First-principles data

Formula & Symmetry & Method & Remark & Result \\
\hline
trigonal Nb$_{3}$Na$_{2}$KO$_{9}$ & P3m1 & PBE & doubtful & orientationally averaged effective hole mass (harmonic average) 1.671 m_e \\
rhombohedral ordered ZnS$_{0.4}$Te$_{0.6}$ & R3m & LDA & doubtful: the gap is so narrow that the bands may be inverted & orientationally averaged effective hole mass (harmonic average) 0.169 m_e \\
monoclinic AlSc$_{2}$N$_{3}$ & C2/m & LDA & doubtful: the gap is so narrow that the bands may be inverted & orientationally averaged effective hole mass (harmonic average) 0.424 m_e \\
triclinic SnHfGeSiO$_{8}$ & P$\bar{1}$ & PBEsol & - & orientationally averaged effective hole mass (harmonic average) 1.550 m_e; Sn$_{2}$GeSiO$_{8}$–Hf$_{2}$GeSiO$_{8}$ mixing energy (C2/m endmembers as reference) 10.74 meV/atom \\